DFT results

optB86b-vdW predicts that PbS2Sn in Pmc21, orthorhombic has a density of 6.42 g/cm^3 and an energy relative to the most stable decomposition products of 9 meV/atom. Experimentally, PbS2Sn (teallite, Pnma) has a density of 6.4 g/cm³.
r2SCAN+rVV10 gives HgCd3S4 in I-42m a density of 5.49 g/cm^3, an energy relative to the most stable decomposition products of 15 meV/atom and a cohesive energy of 2.76 eV/atom.
optB86b-vdW predicts that Ge7PF32 in I-43m has a density of 3.01 g/cm^3, an energy relative to the most stable decomposition products of 70 meV/atom and a density of states at the Fermi energy of 0.08 per eV per atom.
r²SCAN gives Al11GaO24Se2Sr8 in P-4, tetragonal a density of 3.28 g/cm^3, an energy relative to the most stable decomposition products of 6 meV/atom and a cohesive energy of 5.99 eV/atom.
r²SCAN predicts that kesterite-type Cu2S4SnZn has a density of 4.60 g/cm^3, an energy relative to the most stable decomposition products of 2 meV/atom and a cohesive energy of 3.62 eV/atom. In experiments on it, the density is 4.49 g/cm³ (tetragonal).
r2SCAN+rVV10 gives Au2Bi2Cs in C2/m, monoclinic a density of 10.40 g/cm^3, an energy relative to the most stable decomposition products of 19 meV/atom, a cohesive energy of 2.91 eV/atom and a density of states at the Fermi energy of 0.40 per eV per atom.
r²SCAN gives BaP3 in C2/m, monoclinic a density of 3.82 g/cm^3, an energy relative to the most stable decomposition products of -33 meV/atom and a cohesive energy of 3.89 eV/atom.
r2SCAN+rVV10 predicts that As2BaS4 in P21/c, monoclinic has a density of 3.97 g/cm^3, an energy relative to the most stable decomposition products of -2 meV/atom and a cohesive energy of 3.85 eV/atom.
r²SCAN predicts that Hg2P4SiSn in I-4, tetragonal has a density of 6.00 g/cm^3, an energy relative to the most stable decomposition products of 16 meV/atom and a cohesive energy of 2.86 eV/atom.
r²SCAN predicts that Au7Pd in Fm-3m, cubic has a density of 17.95 g/cm^3, an energy relative to the most stable decomposition products of 3 meV/atom, a cohesive energy of 3.55 eV/atom and a density of states at the Fermi energy of 0.28 per eV per atom.
r2SCAN+rVV10 predicts that Ta5Te2 in I4/mmm, tetragonal has a density of 13.01 g/cm^3, an energy relative to the most stable decomposition products of -2 meV/atom, a cohesive energy of 6.90 eV/atom and a density of states at the Fermi energy of 0.55 per eV per atom.
r²SCAN gives O8Sr6U in Fm-3m, cubic a density of 5.49 g/cm^3, an energy relative to the most stable decomposition products of 63 meV/atom and a cohesive energy of 5.68 eV/atom.
r²SCAN gives FeNi in Fd-3m, cubic a density of 8.42 g/cm^3, an energy relative to the most stable decomposition products of 90 meV/atom, a cohesive energy of 4.67 eV/atom and a density of states at the Fermi energy of 0.52 per eV per atom. In the lab, FeNi (tetrataenite, P4/mmm) shows a density of 8.28 g/cm³.
r²SCAN predicts that Sc31HfAg32 in Im-3m has a density of 6.54 g/cm^3, an energy relative to the most stable decomposition products of 10 meV/atom, a cohesive energy of 3.74 eV/atom and a density of states at the Fermi energy of 0.71 per eV per atom.
r²SCAN predicts that CaSbO3 in P21 (no spin) has a density of 5.22 g/cm^3 and a cohesive energy of 4.85 eV/atom.
r²SCAN predicts that HfO6Si2 in C2/c, monoclinic has a density of 4.66 g/cm^3, an energy relative to the most stable decomposition products of 78 meV/atom and a cohesive energy of 6.87 eV/atom.
r²SCAN predicts that GaNO2Zn2 in P63mc, hexagonal has a density of 5.86 g/cm^3, an energy relative to the most stable decomposition products of 4 meV/atom and a cohesive energy of 4.02 eV/atom.
r²SCAN gives Ba4TiRu3O12 in R-3m a density of 6.72 g/cm^3, an energy relative to the most stable decomposition products of 3 meV/atom and a cohesive energy of 5.69 eV/atom.
r²SCAN predicts that beta-Ti (non-spin-polarized) has a density of 4.62 g/cm^3, a cohesive energy of 4.53 eV/atom and a density of states at the Fermi energy of 2.13 per eV per atom. Experiment gives Ti (P63/mmc) a cohesive energy of 473 kJ/mol (heat of atomization). Experiment gives Ti (β, bcc, Im-3m) a density of 4.4 g/cm³ (high-temperature phase).
r²SCAN gives Al4CaY in F-43m, cubic a density of 3.18 g/cm^3, an energy relative to the most stable decomposition products of 17 meV/atom, a cohesive energy of 3.88 eV/atom and a density of states at the Fermi energy of 0.51 per eV per atom.
r2SCAN+rVV10 gives AgSbTe in Pnma, orthorhombic a density of 6.06 g/cm^3, an energy relative to the most stable decomposition products of 64 meV/atom and a cohesive energy of 2.84 eV/atom.
r2SCAN+rVV10 predicts that LuNdO3 in Pnma, orthorhombic has a density of 8.65 g/cm^3 and an energy relative to the most stable decomposition products of -5 meV/atom.
r²SCAN predicts that Y11Al20CrO48 in F222 has a density of 4.52 g/cm^3.
r²SCAN gives B3Pd16 in C2/c, monoclinic a density of 10.91 g/cm^3, an energy relative to the most stable decomposition products of 0 meV/atom, a cohesive energy of 4.65 eV/atom and a density of states at the Fermi energy of 0.33 per eV per atom.
GGA-PBEsol gives Si3Y in I4/mmm, tetragonal a density of 4.19 g/cm^3, an energy relative to the most stable decomposition products of 62 meV/atom and a density of states at the Fermi energy of 0.37 per eV per atom.
r²SCAN predicts that GeO12Rb2Te3 in R-3m, rhombohedral has a density of 5.43 g/cm^3, an energy relative to the most stable decomposition products of -74 meV/atom and a cohesive energy of 4.00 eV/atom.
r2SCAN+rVV10 predicts that Y4BS3 in Cmmm has a density of 4.62 g/cm^3, an energy relative to the most stable decomposition products of 12 meV/atom, a cohesive energy of 6.03 eV/atom and a density of states at the Fermi energy of 0.25 per eV per atom.
r²SCAN predicts that Ag2AlBSe4 in I-4, tetragonal has a density of 5.41 g/cm^3, an energy relative to the most stable decomposition products of 37 meV/atom and a cohesive energy of 3.63 eV/atom.
r²SCAN gives Mg2Zr5O12 in P-1 a density of 5.20 g/cm^3, an energy relative to the most stable decomposition products of 44 meV/atom and a cohesive energy of 7.01 eV/atom.
HSE06 gives Cd15O16Sr in Im-3m, cubic a density of 7.95 g/cm^3 and an energy relative to the most stable decomposition products of 3 meV/atom.
r2SCAN+U predicts that AlCr7Nd8O24 in P-1, triclinic has a density of 7.00 g/cm^3 and an energy relative to the most stable decomposition products of 4 meV/atom.
r2SCAN+rVV10 gives AgAlMg2Te4 in I-42m, tetragonal a density of 4.53 g/cm^3, an energy relative to the most stable decomposition products of 6 meV/atom and a cohesive energy of 3.28 eV/atom.